First-principles data

- Sc2NbSi2 [P4/mbm], Hf substituting for Nb, 1 in 6: HSE06 (remark: doubtful: it includes the strain energy of another functional's geometry) substitution energy E_sub 0.0 eV
- In5Ga3As8 [R3], Si substituting for Ga, 1 in 6: r2SCAN+SOC (remark: doubtful: it includes the strain energy of another functional's geometry) substitution energy E_sub 1.2 eV
- Nb5Se4 [#87], Rh-for-Nb substitution (12-fold site), substitution level 1/15: PBEsol substitution energy E_sub 0.3 eV
- AgCd2InSe4 [I-42m], Zn substituting for Ag, 1 in 4: r2SCAN+rVV10+SOC substitution energy E_sub -0.1 eV
- Sc2Ni5Cu5 [#47], Ti-for-Sc substitution (next to 10 Cu and 8 Ni), substitution level 1/4: rev-vdW-DF2 (remark: doubtful: it includes the strain energy of another functional's geometry) substitution energy E_sub 1.5 eV
- BaY2O4 [Fd-3m], Cs substituting for Ba, 1 in 8: r2SCAN substitution energy E_sub 5.4 eV
- ordered Hf0.375Ti0.625Si [#6], Ga-for-Si substitution (site 4 of 8), substitution level 1/16: PET-MAD-S 1.6 (machine-learned potential) substitution energy E_sub 0.5 eV
- Ta4Nb2C3 [P3m1], N substituting for C (site 1 of 3), 1 in 12: r2SCAN+SOC (remark: doubtful: it includes the strain energy of another functional's geometry) substitution energy E_sub -0.7 eV